formula; system; functional; remark; shortest Al–Ir bond length between adsorbate and surface [Å]; shortest I–Ir bond length between adsorbate and surface [Å]; longest Al-I bond length in the adsorbate [Å]
AlI₃/IrAl(110) adsorption system (Al/Ir-terminated, precovered with 15.6 Ir atoms nm⁻²); slab cell with a surface area of 1.02 nm²; rev-vdW-DF2; "a bond is so stretched that an adsorbate may be little more than its pieces; an adsorbed state may be short-lived; it may split as it lands"; 2.38; 2.68; 2.67